DFT results

## (111)-oriented Cu3Si surface in Pm-3m, t_film = 8.3 Å
DFT-HSE06 results
DOS within ~0.2 eV of EF: 0.268 states/eV per atom

## Ga3NPSb in P3m1
v2-sregTM results
DOS within ~0.2 eV of EF: 0.160 states/eV per atom

## Co4Pd3 in Immm, (100) surface, 3.9 Å film
DFT-PBEsol results
DOS within ~0.2 eV of EF: 1.029 states/eV per atom
spin polarisation near the Fermi level: -61.55 %
maximum local spin moment: 2.021 μB

## Co2C in Pnnm
DFT-PBEsol results
DOS within ~0.2 eV of EF: 0.933 states/eV per atom